compound; symmetry; system; method; remark; lattice thermal conductivity κ_L at 200 K [W m-1 K-1]; lattice thermal conductivity κ_L at 400 K [W m-1 K-1]; lattice thermal conductivity κ_L at 600 K [W m-1 K-1]
C; Fd-3m; O on C's site, charge -2, no free-carrier scattering, 1e20 defects/cm³; PBEsol (partly with r²SCAN force constants) + T-matrix and Boltzmann transport; "the same calculation in r2SCAN missed its lab check on dopants that give free carriers; from a small supercell, whose images affect the defect strongly"; 1360; 522; 423